Calculations on aluminum niobate (P2/c) with DFT (PBEsol) (remark: doubtful) yield an orientationally averaged effective hole mass (harmonic average) of 2.207 mₑ.
With PBE+D3, we obtain for alpha-sodium aluminate (-1.2% isotropic strain within the (0001) plane) (remark: doubtful) an orientationally averaged effective hole mass (harmonic average) of 1.032 mₑ.
Calculations on sodium tetrathiostannate (P$\bar{4}$2$_{1}$c) (+1% uniaxial strain parallel to [110]) with r2SCAN meta-GGA yield an orientationally averaged effective hole mass (harmonic average) of 1.122 mₑ.
Calculations on ordered Hf$_{0.5}$Ti$_{0.5}$Sn$_{0.5}$Si$_{0.5}$O$_{4}$ (I$\bar{4}$m2) (P = 16 GPa) with DFT (PBE) yield an orientationally averaged effective hole mass (harmonic average) of 1.361 mₑ.
Calculations on ordered LaAl$_{0.5}$Ga$_{0.5}$O$_{3}$ (R$\bar{3}$) (P = 5 GPa) with DFT (PBEsol) (remark: doubtful) yield an orientationally averaged effective hole mass (harmonic average) of 1.597 mₑ.
Calculations on Pb2HfZrO6 (Fm-3m) with SCAN (remark: doubtful) yield an orientationally averaged effective hole mass (harmonic average) of 1.565 mₑ.
Calculations on Al$_{3}$As$_{2}$Sb (P3m1) (+0.5% isotropic strain within the (0001) plane) with r2SCAN meta-GGA yield an orientationally averaged effective hole mass (harmonic average) of 0.300 mₑ, a strain energy of 0.590 meV per atom and a mean in-plane stress σ$_{∥}$ (positive = tensile) of 0.758 GPa.
Calculations on Mg2CdZn2O5 (R3m) (-2% uniaxial strain along [11-20]) with DFT-LDA yield an orientationally averaged effective hole mass (harmonic average) of 0.900 mₑ.